We ran PBEsol on a neutral La-site vacancy (V_La) (next to 2 Pt, 1 Rh and 3 Te) in monoclinic La4RhPtTe2 [P2/m] (supercell size: 32 atoms, reference: pure elements) and found that its E_f is 3.6 eV.

When a neutral Ag-on-Cu antisite defect (Ag_Cu) in monoclinic Ag5Cu2 [C2/m] (35-atom simulation cell, Cu-rich chemical potentials) is calculated with GAM (remark: doubtful: it includes the strain energy of another functional's geometry), the E_f is 0.3 eV.

We ran LDA on a neutral C interstitial in Ba2Au3Si [Pmm2] (24-atom cell, from the pure elements) (remark: doubtful: it includes the strain energy of another functional's geometry) and found that its E_f is 0.6 eV.

When a neutral Al-site vacancy (v_Al) (13-fold site) in tetragonal VNi2Al3 [P4/mmm] (supercell size: 24 atoms, reference: pure elements) is calculated with r2SCAN, the E_f is 3.2 eV.

We ran r2SCAN on a neutral Cr-site vacancy (V_Cr) in rhombohedral Cu2Cr3AsS8 [R-3m] (supercell size: 28 atoms, reference: pure elements) and found that its E_f is 5.1 eV.

We ran HSE06 on a neutral O self-interstitial (O_i) in monoclinic Cu2NiSnO4 [P2/m] (supercell size: 32 atoms, reference: pure elements) (remark: doubtful: it includes the strain energy of another functional's geometry) and found that its E_f is 0.4 eV.

We ran HSE06 on a neutral Te-on-S antisite defect (Te_S) in a sheet of In3Ga3STe5 (supercell size: 60 atoms, reference: pure elements) and found that its E_f is 0.2 eV.

We ran r2SCAN on a neutral Sn-on-Ge antisite in Hf2SnGeO8 [Cmm2] (48-atom cell, from the pure elements) and found that its E_f is -0.3 eV.

When a neutral S-site vacancy (V_S) in tetragonal FeCo2S4 [I41/amd] (supercell size: 28 atoms, reference: pure elements) is calculated with r2SCAN+rVV10 (remark: doubtful: the cells may be in different spin or electronic states, so their differences needn't come from the stated change), the E_f is 0.7 eV.

When a neutral Zn-on-Ti antisite defect (Zn_Ti) in tetragonal ZnTiN2 [I-42d] (supercell size: 40 atoms, reference: pure elements) is calculated with HSE06 (remark: doubtful: it includes the strain energy of another functional's geometry), the E_f is 7.8 eV.

We ran r2SCAN+SOC on neutral N at an interstitial site (N_i) in trigonal CaPdIn [P31m] (supercell size: 27 atoms, reference: pure elements) (remark: doubtful: it includes the strain energy of another functional's geometry) and found that its E_f is 0.4 eV.

When a neutral Al-site vacancy (V_Al) (site 4 of 4) in trigonal InAl2As3 [P3m1] (supercell size: 36 atoms, reference: pure elements) is calculated with r2SCAN (remark: doubtful), the E_f is 3.6 eV.

When a neutral Ca-site vacancy (V_Ca) (next to 2 Ba, 4 Ca and 6 Sr) in monoclinic Ba2Sr3Ca4 [C2/m] (supercell size: 36 atoms, reference: pure elements) is calculated with r2SCAN, the E_f is 1.0 eV.

We ran PET-OMat-S (machine-learned potential) on neutral N at an interstitial site (N_i) in monoclinic Fe6Co4PdNi [P2/m] (supercell size: 24 atoms, reference: pure elements) and found that its E_f is 0.0 eV.

We ran r2SCAN on a neutral Te-site vacancy (V_Te) (site 3 of 5) in a sheet of HfTe5 (30-atom simulation cell, Hf-rich chemical potentials) and found that its E_f is 0.6 eV.

We ran LAK on a neutral Sn-site vacancy (V_Sn) (site 1 of 2) in tetragonal HfZrSn2S8 [I-4m2] (supercell size: 24 atoms, reference: pure elements) (remark: doubtful: it includes the strain energy of another functional's geometry) and found that its E_f is 4.0 eV.

When a neutral P-on-Al antisite defect (P_Al) in orthorhombic Ga3AlPAs3 [Pmm2] (supercell size: 32 atoms, reference: pure elements) is calculated with SevenNet-l3i5 (machine-learned potential), the E_f is 2.2 eV.

When a neutral Zn vacancy in SrZn2P2 [P-3m1] (30-atom cell, from the pure elements) is calculated with PBEsol, the E_f is 2.5 eV.

We ran r2SCAN+D3(BJ)-ATM on a neutral As-site vacancy (V_As) (site 3 of 4) in triclinic InAl5P2As4 [P1] (supercell size: 24 atoms, reference: pure elements) and found that its E_f is 4.0 eV.

When a neutral As-site vacancy (V_As) in orthorhombic Sc3CAs [Cmcm] (supercell size: 30 atoms, reference: pure elements) is calculated with PBEsol, the E_f is 3.8 eV.

When neutral C at an interstitial site (C_i) in trigonal ScHf3Zn8 [P3m1] (supercell size: 36 atoms, reference: pure elements) is calculated with WC (remark: doubtful: it includes the strain energy of another functional's geometry), the E_f is 1.0 eV.

When a neutral Cu-site vacancy (V_Cu) in tetragonal MgPd9Cu2 [P4/mmm] (supercell size: 48 atoms, reference: pure elements) is calculated with HSE06 (remark: doubtful: it includes the strain energy of another functional's geometry), the E_f is 1.6 eV.

When neutral N at an interstitial site (N_i) in monoclinic BaPtPd2 [C2/m] (supercell size: 36 atoms, reference: pure elements) is calculated with HSE06 (remark: doubtful: it includes the strain energy of another functional's geometry), the E_f is 1.5 eV.

When neutral O at an interstitial site (O_i) in monoclinic Sc6AsP2Sb3 [C2/m] (supercell size: 36 atoms, reference: pure elements) is calculated with LDA (remark: doubtful: it includes the strain energy of another functional's geometry), the E_f is -2.8 eV.